We ran r²SCAN on a (001)-oriented surface of La<sub>3</sub>Ga<sub>4</sub> in Immm, #71 and found that its WF is 2.37 eV. When a (0001)-oriented surface of InGaO<sub>2</sub> in R-3m, #166 is calculated with r²SCAN, the WF is 4.01 eV. When a (11-21)-oriented surface of LaNi<sub>2</sub>Rh<sub>3</sub> in P6/mmm, #191 (no spin) is calculated with r²SCAN, the WF is 4.14 eV. When a (101)-oriented surface of La<sub>3</sub>Si<sub>2</sub>O in P-1, #2 is calculated with r²SCAN+rVV10, the WF is 2.57 eV. We ran r²SCAN+rVV10 on the (10-17) surface of KZrS2 in R-3m and found that its WF is 2.06 eV. When a (012)-oriented surface of Mo<sub>2</sub>NiP in P2<sub>1</sub>/m, #11 (no spin) is calculated with r²SCAN, the WF is 4.70 eV. We ran r²SCAN on the (301) surface of Hf3Ge2 in P4/mbm and found that its WF is 4.01 eV. We ran r²SCAN on a (10-17)-oriented surface of CaHfSb<sub>2</sub> in R-3m, #166 and found that its WF is 3.54 eV.